Simulation summary

## IrAc2Te (R-3m), 193Ir Mössbauer spectrum
r²SCAN+rVV10 results
δ(Ir) relative to metallic Ir: 3.28 mm/s

## ZrCoAl3 (Pnma)
DFT-r2SCAN results
magnetization M: 0.0 μB/atom

## Ba2PtBi3 (Fmmm)
r²SCAN+rVV10 results
calculated bandgap energy: 0.0 eV

## Al4RhNiSc2 (Amm2)
DFT-r2SCAN results
interband part of Im ε(ω) at a photon energy of 0.5 eV: 57
interband part of Im ε(ω) at a photon energy of 0.75 eV: 34
interband part of Im ε(ω) at a photon energy of 1 eV: 28
interband part of Im ε(ω) at a photon energy of 1.25 eV: 29
interband part of Im ε(ω) at a photon energy of 1.5 eV: 25
interband part of Im ε(ω) at a photon energy of 2 eV: 16

## MoPbCl6 (C2/c)
r²SCAN+U+rVV10 results
dNN(Mo–Cl): 2.36 Å
dNN(Pb–Cl): 3.01 Å

## PdTi2HfN (P4/mmm)
DFT-r2SCAN results
Hf 5d electron count per atom (filled states): 2.8
centre of gravity of the occupied Hf 5d states with respect to the Fermi energy: -2.60 eV
Ti 3d electron count per atom (filled states): 2.7
centre of gravity of the occupied Ti 3d states with respect to the Fermi energy: -1.97 eV
Pd 4d electron count per atom (filled states): 9.1
centre of gravity of the occupied Pd 4d states with respect to the Fermi energy: -3.50 eV

## AuCu14Pt (Amm2)
DFT-r2SCAN results
atomic volume: 12 Å³/atom

## Ag2BaSiSe3S (Cm)
r²SCAN+rVV10 results
Ag-site Vzz: 10.7 ×10²¹ V/m²
electric field gradient asymmetry η at the silver nucleus: 0.02
Ba-site Vzz: -2.49 ×10²¹ V/m²
electric field gradient asymmetry η at the barium nucleus: 0.72
absolute value of eQV_zz/h at the barium nucleus: 14.2 MHz
highest-frequency Ba NQR line: 7.68 MHz

## Ag12ZnAl3 (P4/mmm)
DFT-r2SCAN results
Ag 4d electron count per atom (filled states): 9.8
centre of gravity of the occupied Ag 4d states with respect to the Fermi energy: -5.24 eV
Zn 3d electron count per atom (filled states): 10
centre of gravity of the occupied Zn 3d states with respect to the Fermi energy: -7.73 eV
Al 3p electron count per atom (filled states): 2.6
centre of gravity of the occupied Al 3p states with respect to the Fermi energy: -3.49 eV

## Ru2GdBa3O9 (P6_3/mmc)
DFT-r2SCAN results
elastic constant C11: 206 GPa
elastic constant C12: 79.7 GPa
elastic constant C13: 89.7 GPa
elastic constant C33: 207 GPa
elastic constant C44: 38.0 GPa

## Ga2CuSe3Br (Cm)
r²SCAN+rVV10 results
Cu-site Vzz: 2.49 ×10²¹ V/m²
electric field gradient asymmetry η at the copper nucleus: 0.65
absolute value of eQV_zz/h at the copper nucleus: 13.3 MHz
highest-frequency Cu NQR line: 7.09 MHz
Br-site Vzz: 34.9 ×10²¹ V/m²
electric field gradient asymmetry η at the bromine nucleus: 0.64

## Cu2IrNi (C2/m)
DFT-r2SCAN results
interband part of Im ε(ω) at a photon energy of 3 eV: 13
interband part of Im ε(ω) at a photon energy of 5 eV: 5.3

## In8CuSc2 (P4/mmm)
DFT-r2SCAN results
remark: metallic, and in good metals electrons carry most of the heat
bulk-to-shear modulus ratio: 3.32
longitudinal wave velocity: 3.57 km s⁻¹
sound velocity vT (shear mode): 1.65 km s⁻¹
mean acoustic wave velocity: 1.86 km s⁻¹
Debye temperature θD: 197 K
κL,min: 0.48 W/(m·K)

## RhLiNa2Cl6 (R3)
DFT-r2SCAN results
electron effective mass in the ab plane: 13 m₀
electron effective mass along c: 11 m₀

## PuAcLi2F8 (I-4)
r²SCAN shifted to the HSE06 gap results
direct-transition absorption onset at α = 1 × 10⁴ cm⁻¹: 4.21 eV
calculated optical absorption onset relative to Eg: 0.50 eV
direct-transition absorption onset at α = 10 × 10⁴ cm⁻¹: 6.85 eV
direct absorption coefficient at 589 nm: 0.00 per μm
limiting efficiency of a 0.5-micrometre-thick solar cell based on the direct absorption spectrum: 0.1 %

## AgSr2N (R-3m)
r²SCAN+rVV10 results
N-site Vzz: 1.04 ×10²¹ V/m²
electric field gradient asymmetry η at the nitrogen nucleus: 0.00
absolute value of eQV_zz/h at the nitrogen nucleus: 0.513 MHz
highest-frequency N NQR line: 0.385 MHz